{"formula": "Ta3W", "sg": "Immm", "case": "dilute V solute", "xc": "r2SCAN", "Ta-site substitutional solution enthalpy of V [eV]": 0.16, "solution energy of V on the Ta site at saturation [eV]": 0.42, "ΔV per V-for-Ta substitution [Å3]": -4.0, "V–vacancy binding energy for V on the Ta site [eV]": -0.05}
{"formula": "Sr2F5", "sg": "Ibam", "case": "(121) surface", "xc": "r2SCAN", "workfunction [eV]": 8.34}
{"formula": "BaS3", "sg": "P-421m", "case": "(1 0 0) surface", "xc": "r2SCAN", "semilocal ionization energy [eV]": 5.46, "semilocal EA [eV]": 3.67}
{"formula": "Mg3NiO4", "sg": "Pm-3m", "xc": "r2SCAN", "E_f [eV per atom]": -2.54}
{"formula": "Li5TaO5", "sg": "C2/m", "case": "Mo on Ta's site", "xc": "the study of a defect (r²SCAN, against HSE06's band edges)", "defect formation enthalpy at mid-gap EF under the growth conditions most favourable to the defect [eV]": -0.21}
{"formula": "CsZnP", "sg": "P63/mmc", "xc": "r2SCAN", "net magnetization [μB/atom]": 0.00}
{"formula": "Hf2N", "sg": "Pnnm", "xc": "r2SCAN", "calculated electronic band gap [eV]": 0.00}
{"formula": "AgCdCuSiTe4", "sg": "I-4", "xc": "HSE06", "calculated Eg^dir [eV]": 1.48, "calculated band gap including spin-orbit coupling [eV]": 1.27}